Simulation summary

Al(acac)(CH3) adsorbed on Al/Rh-terminated RhAl(110), acac: acetylacetonate by rev-vdW-DF2 -> shortest bond from adsorbate Al to surface Rh 2.51 Å, shortest bond from adsorbate Al to surface Al 2.77 Å, shortest bond from adsorbate C to surface Rh 2.24 Å, shortest bond from adsorbate O to surface Al 1.87 Å, Al-C bond length within the adsorbate 1.96 Å, longest C-C bond length within the adsorbate 1.52 Å
AlCl3 adsorbed on the bare (111) facet of Rh, 1.01 intact molecules per nm² by vdW-DF2 (remark: at best metastable, as a reacted form is lower in r2SCAN+rVV10) -> shortest bond from adsorbate Al to surface Rh 2.48 Å